Calculations on MgTa2N3 (space group P63/mcm) with HSE06 with spin-orbit coupling yield an energy distance of the closest Weyl or Dirac node from EF (HSE06) of 0.00 eV, a k-space distance between the Weyl points nearest EF (HSE06) of 0.00 Å⁻¹, a smallest HSE06 gap on a spherical surface surrounding the Weyl or Dirac crossing closest to the Fermi energy of 0.061 eV and a base-10 logarithm of the electron carrier concentration per cubic centimeter at room temperature, calculated with the HSE06 hybrid functional of 17.8.